Computed values

praseodymium copper bromide Pr4CuBr5 (C2/m) by r2SCAN+rVV10 → plasma frequency 1.19 eV, rms Fermi velocity 2.03 ×10⁵ m/s, resistivity times mean free path 77.0 ×10⁻¹⁶ Ω m², lowest plasma frequency 0.70 eV, highest plasma frequency 1.54 eV, resistivity times mean free path along best axis 47.4 ×10⁻¹⁶ Ω m²
CmCuZnP2 (P3m1) by HSE06 → calculated band gap 0.00 eV
BiTi4N2S (P-6m2) by r²SCAN → unscreened plasma energy of free electrons 4.29 eV, least unscreened plasma energy over polarisations 3.35 eV, lowest plasmon 17.85 eV, plasmonic quality −ε1/ε2 at 633 nm 0.13, sunlight absorbed by an opaque piece 41 %, daylight through a 10 nm film 27 %
lithium silver zinc fluoride LiAgZnF4 (Imma) by r²SCAN → distance to the next valence band 0.00 eV
lanthanum silver sulfide La2AgS4 (P21/c) by r²SCAN → gap slope with pressure -35.7 meV/GPa, calculated gap slope with log volume 2.38 eV, calculated least direct gap slope with log volume 1.77 eV, hydrostatic bulk modulus 66.5 GPa
intermetallic Fe5ZnGa2 (I4/mmm) by r²SCAN → energy of formation -0.09 eV per atom
SnPTe3 (Pc) by r2SCAN+rVV10 → electrons per atom (filled shells, Sn 5s) 1.9, band centre from the valence band top (filled shells, Sn 5s) -5.79 eV, electrons per atom (filled shells, Sn 5p) 1.9, band centre from the valence band top (filled shells, Sn 5p) -3.27 eV, electrons per atom (filled shells, P 3p) 3.2, band centre from the valence band top (filled shells, P 3p) -5.73 eV
C16H16 (P-4n2) by r2SCAN+rVV10 → hole mass (in the ab plane) 31 m_e, hole mass (along c) 4.4 m_e
antiperovskite Co3SnC by r²SCAN → mean Bader basin volume (Co) 10.5 Å³, mean Bader basin volume (Sn) 16.2 Å³, mean Bader basin volume (C) 8.3 Å³
intermetallic Nb2Cu3Zn (P63/mmc) by r²SCAN → energy of formation -0.01 eV per atom
C7H13N3O3 (P-1) by HSE06 → calculated band gap 6.29 eV
VS2 (P63mc) by r2SCAN+rVV10 → field gradient Vzz (V) -5.28 ×10²¹ V/m², field gradient's asymmetry (V) 0.00, quadrupole coupling size (V) 6.64 MHz, highest NQR line (V) 1.42 MHz
bcc lanthanum metal by r²SCAN (remark: elastically unstable) → elastic constant (C11) 21.0 GPa, elastic constant (C12) 28.8 GPa, elastic constant (C44) 13.7 GPa [experiment: C44 = 10 GPa (bcc, bcc phase, stabilised by temperature)]
La2Au3Al6 (P-62m) by r²SCAN → states at the Fermi level 0.57 per eV per atom
hafnium titanium zinc nitride HfTi2ZnN (P4/mmm) by r²SCAN → states at the Fermi level 0.52 per eV per atom
ordered Ba0.75Ca0.25Mg (P4/mmm) by r²SCAN → reflectance (450 nm) 56 %, reflectance (550 nm) 56 %, reflectance (633 nm) 52 %, reflectance (650 nm) 51 %